DFT results

When Ta3Mn8Al5 [I4/mmm] is calculated with r2SCAN, the magnetic moment per atom is 1.33 μB per atom.
When KAc2CuSe4 [I-42d] is calculated with r2SCAN+rVV10, the calculated E_g^dir is 2.53 eV.
We ran r2SCAN on Y3NiZn3Si2 [P-62m] and found that its heat of formation is -0.64 eV/atom.
We ran r2SCAN on SmPtSb [P6_3mc] and found that its average volume per atom is 23.6 Å^3/atom.